Simulation summary

According to r²SCAN+rVV10, 1L-MoS2 on a Tl(10-10) electrode has a unrelaxed work of separation of 0.457 J/m², a spacing of 2.91 Å, a work function of the contact of 3.66 eV and a change of vacuum level on adding the sheet of 0.832 eV.
At the r²SCAN with HSE06 band edges level, Zn3Sb on amorphous HfO2 (remark: a learned potential made the glass; doubtful) shows a hole barrier of 3.91 eV.